Simulation summary

Task: estimate the HSE12 result for a neutral aluminum vacancy defect (Vac_{Al}) (next to 4 Pt) in Pt₂CuAl₃ (P-4m2) (24-atom cell).
Answer: electronic DOS in a window of about ±0.4 eV centered on the Fermi energy 0.309 states/eV per atom

Task: estimate the DFT-PBEsol result for Sc substituting for Ti (11-fold site) in TiMnGe (Ima2) (1 in 12).
Answer: electronic DOS in a window of about ±0.4 eV centered on the Fermi energy 0.753 states/eV per atom, DOS spin polarization near EF -31.82 %, net magnetic moment of the simulation cell (spin only) 15.46 μ_B and maximum atom-resolved spin moment 2.048 μ_B

Task: estimate the rVV10 result for a niobium substitutional on tantalum (Nb_{Ta}) in TaPt₂Se₆ (P-3m1) (1 in 4).
Answer: electronic DOS in a window of about ±0.4 eV centered on the Fermi energy 0.334 states/eV per atom

Task: estimate the DFT-PBEsol result for Co₅RhNi₅ (P1).
Answer: electronic DOS in a window of about ±0.4 eV centered on the Fermi energy 1.203 states/eV per atom, DOS spin polarization near EF -53.03 %, maximum atom-resolved spin moment 1.760 μ_B and alloy formation enthalpy from the P-1 parent compounds Rh₆Ni₅ and Co₆Ni₅ 6.362 meV atom⁻¹

Q: What does DFT (r2SCAN) give for Pb substituting for Si in Y2RuFeSi2 (P-4m2) (1 in 8)?
A: The electronic DOS in a window of about ±0.4 eV centered on the Fermi energy is 0.698 states/eV per atom.

Q: What does DFT-PBEsol give for Sr2RuGa3 (P63/mmc)?
A: The electronic DOS in a window of about ±0.4 eV centered on the Fermi energy is 0.579 states/eV per atom.

Q: What does PBEsol+U+SOC give for Li6FeCl8 (Fm-3m) (remark: doubtful: the average over energy may be far from the value at the Fermi level itself, and can even change the other way)?
A: The electronic DOS in a window of about ±0.4 eV centered on the Fermi energy is 0.187 states/eV per atom.

Task: estimate the hybrid DFT (HSE06) result for CaY₈ (I4/mmm).
Answer: electronic DOS in a window of about ±0.4 eV centered on the Fermi energy 1.454 states/eV per atom